formula & space group & theory & result \\
\hline
neodymium copper tin sulfide (Nd3CuSnS7) & P6_3 & r2SCAN shifted to the HSE06 gap & n(0) 2.58; optical permittivity ε_opt 6.65; index of refraction n for 589 nm light 2.75; optical birefringence (λ → ∞) 0.062; birefringence (λ = 589 nm) 0.086; direct absorption onset at α = 1 μm⁻¹ 2.93 eV \\
potassium strontium cadmium sulfide (K2SrCd2S4) & C2/m & hybrid DFT (HSE06) & calculated direct band gap 2.62 eV; calculated band gap in the presence of spin-orbit coupling 2.62 eV \\
fcc scandium & - & DFT (r2SCAN) & σ_abs/V for a small spherical nanoparticle in water at λ = 400–700 nm 23 μm²/μm³; σ_abs/V for a small spherical nanoparticle in water at λ = 700–1350 nm 7.6 μm²/μm³ \\
Zr5Fe4Co intermetallic & P4/mmm & DFT (r2SCAN) & d ln M/d ln V 2.51; incompressibility K 132 GPa \\
sodium yttrium magnesium chloride (NaYMgCl6) & P-31c & r2SCAN+rVV10 shifted to the HSE06 gap & direct absorption onset at α = 1 μm⁻¹ 6.52 eV; calculated E_onset − Eg 0.14 eV; direct absorption onset at α = 10 μm⁻¹ 6.72 eV; linear absorption coefficient (direct transitions, 589 nm) 0.00 per μm; photovoltaic efficiency limit of a 0.5 μm film from direct optical transitions 0.0 % \\
In2SnBi intermetallic & P4/mmm & r2SCAN+rVV10 & average volume of indium atoms by Bader partitioning 25.2 Å³; average volume of tin atoms by Bader partitioning 28.8 Å³; average volume of bismuth atoms by Bader partitioning 31.3 Å³ \\
magnesium cobalt copper boride (Mg2Co5CuB2) & Pbam & DFT (r2SCAN) & maximum local spin magnetic moment μ_spin within a sphere 1.15 μB; mean spin-splitting energy over the uppermost 1 eV of the occupied bands 0.021 eV; avg. spin splitting (CBM to CBM + 1 eV) 0.035 eV; highest degree of spin polarisation of an electric current 25 % \\
Na2MgMn2O6 & R-3 & r2SCAN+U & saturation magnetic polarisation Js 0.58 T \\
Mo2MnSnN & P4/mmm & DFT (r2SCAN) & Mo 4d partial density of states at the Fermi level per eV per Mo atom 0.86; Mn 3d partial density of states at the Fermi level per eV per Mn atom 0.46; Sn 5s partial density of states at the Fermi level per eV per Sn atom 0.036; Sn 5p partial density of states at the Fermi level per eV per Sn atom 0.13; N 2p partial density of states at the Fermi level per eV per N atom 0.065 \\
SrOsTeO6 & P312 & DFT (r2SCAN) & mh* (ab plane) 1.4 m0 \\
CuMgO2 & Cmmm & r2SCAN+U & average volume of copper atoms by Bader partitioning 11.5 Å³; average volume of magnesium atoms by Bader partitioning 4.6 Å³; average volume of oxygen atoms by Bader partitioning 12.8 Å³ \\
Cs2KAt3 & P-3m1 & DFT (r2SCAN) & r2SCAN band gap without spin-orbit coupling 3.69 eV \\
Zr5Ti intermetallic & Amm2 & DFT (r2SCAN) & plasma frequency 3.45 eV; rms Fermi velocity ⟨v_F²⟩^(1/2) 3.68 ×10⁵ m/s; resistivity–mean free path product (ρλ) 16.5 ×10⁻¹⁶ Ω m²; minimum plasma frequency 2.84 eV; max. plasma freq. 3.73 eV; ρ × λ (best axis) 12.8 ×10⁻¹⁶ Ω m² \\
LaNi2GaSn intermetallic & P4/nmm & DFT (r2SCAN) & 450 nm reflectance 43 %; 550 nm reflectance 43 %; 633 nm reflectance 54 %; 650 nm reflectance 55 % \\
Sc4Hf2C3S3 & C2/c & DFT (r2SCAN) & density of states at the Fermi energy 0.28 per eV per atom \\
La3RuAl intermetallic & P-1 & DFT (r2SCAN) & electric field gradient Vzz at Ru -11.9 ×10²¹ V/m²; electric field gradient asymmetry η at the ruthenium nucleus 0.70; Ru quadrupolar coupling constant CQ (absolute value) 132 MHz; highest pure quadrupole resonance frequency of ruthenium 36.8 MHz; electric field gradient Vzz at Al 1.08 ×10²¹ V/m²; electric field gradient asymmetry η at the aluminum nucleus 0.67 \\
YAg2Ga intermetallic & P6_3/mmc & DFT (r2SCAN) & σ_abs/V for a small spherical nanoparticle in water at λ = 400–700 nm 18 μm²/μm³; σ_abs/V for a small spherical nanoparticle in water at λ = 700–1350 nm 10 μm²/μm³ \\
europium silver titanium oxide (EuAgTiO4) & Pbcm & DFT (r2SCAN) & electric field gradient Vzz at Ag -2.52 ×10²¹ V/m²; electric field gradient asymmetry η at the silver nucleus 0.23; electric field gradient Vzz at Ti 2.41 ×10²¹ V/m²; electric field gradient asymmetry η at the titanium nucleus 0.34; Ti quadrupolar coupling constant CQ (absolute value) 14.4 MHz; highest pure quadrupole resonance frequency of titanium 3.04 MHz \\
MgZrTa intermetallic & Cmme & DFT (r2SCAN) & spectral width of the hyperbolic regime 0.00 eV; mean imaginary part of the interband dielectric function from 800 to 2500 nm 59 \\
vanadium nickel arsenide (VNiAs2) & Pnma & DFT (r2SCAN) & average volume of vanadium atoms by Bader partitioning 10.0 Å³; average volume of nickel atoms by Bader partitioning 11.4 Å³; average volume of arsenic atoms by Bader partitioning 17.5 Å³ \\
strontium indium bismuth phosphide (Sr2InBiP) & P2_1/m & r2SCAN+rVV10 & real permittivity ε′ at 633 nm 7.4; ε″(633 nm) 9.5 \\
TiNi4Ga3 intermetallic & P4/mmm & DFT (r2SCAN) & 3d-projected electron count per Ti site in the occupied bands 2.9; EF-referenced center of mass of the occupied Ti 3d partial DOS -2.62 eV; 3d-projected electron count per Ni site in the occupied bands 8.9; EF-referenced center of mass of the occupied Ni 3d partial DOS -2.30 eV; 4s-projected electron count per Ga site in the occupied bands 1.1; EF-referenced center of mass of the occupied Ga 4s partial DOS -7.70 eV \\
rubidium uranium zirconium oxide (Rb2U3ZrO12) & R-3m & DFT (r2SCAN) & electron density-of-states effective mass 13 m0; 300 K effective density of conduction-band states NC 1.2e+21 per cm³; energy of the next conduction band above the lowest one 0.02 eV; hole effective mass mh* 2.6 m0; hole density-of-states effective mass 7.2 m0; effective valence band density of states (300 K) 4.9e+20 per cm³ \\
Fe13Ir3 intermetallic & P4/mmm & DFT (r2SCAN) & total magnetic moment per atom 2.42 μB/atom \\
cobalt nickel phosphide (Co3NiP4) & Pm & DFT (r2SCAN) & Co 3d partial density of states at the Fermi level per eV per Co atom 0.69; Ni 3d partial density of states at the Fermi level per eV per Ni atom 0.47; P 3p partial density of states at the Fermi level per eV per P atom 0.22 \\
Bi6Ti3TeO18 & P1 & DFT (r2SCAN) & E(VB) − E(VB−1) 0.01 eV \\
RbTlTeCl6 & P-31c & r2SCAN+rVV10 & 4p-projected electron count per Rb site in the occupied bands 6.0; VBM-referenced center of mass of the occupied Rb 4p partial DOS -9.61 eV; 6s-projected electron count per Tl site in the occupied bands 2.0; VBM-referenced center of mass of the occupied Tl 6s partial DOS -3.58 eV; 6p-projected electron count per Tl site in the occupied bands 0.7; 5s-projected electron count per Te site in the occupied bands 2.0 \\
columbite-type nickel(II) niobate & - & r2SCAN+U & electron density-of-states effective mass 2.3 m0; 300 K effective density of conduction-band states NC 8.7e+19 per cm³; splitting between the lowest CB and the next like-spin CB 0.00 eV; energy separation to the opposite-spin conduction band minimum 0.37 eV; hole effective mass mh* 3.6 m0; hole density-of-states effective mass 6.4 m0 \\
cerium aluminum germanide (Ce2AlGe6) & C2/m & DFT (r2SCAN) & Ce 5d partial density of states at the Fermi level per eV per Ce atom 0.40; Ce 4f partial density of states at the Fermi level per eV per Ce atom 0.65; Al 3p partial density of states at the Fermi level per eV per Al atom 0.073; Ge 4s partial density of states at the Fermi level per eV per Ge atom 0.042; Ge 4p partial density of states at the Fermi level per eV per Ge atom 0.14 \\
WPd12Ga3 intermetallic & P4/mmm & DFT (r2SCAN) & calculated E_gap 0.00 eV \\
Mg(N3)2·6H2O & Fmmm & r2SCAN+rVV10 & avg. Bader charge (Mg) 1.79 e; avg. Bader charge (O) -1.29 e; avg. Bader charge (N) -0.26 e; avg. Bader charge (H) 0.63 e \\
Ti6InAl5 intermetallic & Immm & DFT (r2SCAN) & average volume of titanium atoms by Bader partitioning 13.1 Å³; average volume of indium atoms by Bader partitioning 25.4 Å³; average volume of aluminum atoms by Bader partitioning 18.9 Å³ \\